trigonal Mn1 N2 Ti1 [P3m1]
functional: r2SCAN
maximum on-site magnetic moment: 3.42 μ_B
magnetisation μ0M: 0.00 T
energy of the lowest non-ferromagnetic order relative to the ferromagnetic state: -491 meV per magnetic atom